Crystal  System  Method  Remark  Electron-impact TICS at 8 eV [Å²]  Electron-impact TICS at 10 eV [Å²]  Electron-impact TICS at 12 eV [Å²]  Electron-impact TICS at 15 eV [Å²]  Electron-impact TICS at 20 eV [Å²]  Electron-impact TICS at 30 eV [Å²]
gaseous Ru(vtms)(CO)3  name: tricarbonyl(vinyltrimethylsilane)ruthenium  binary-encounter-Bethe (BEB) theory on G0W0 levels//ωB97X-D3(BJ)  not checked against measurements  0.0508  0.760  2.23  5.20  12.4  23.0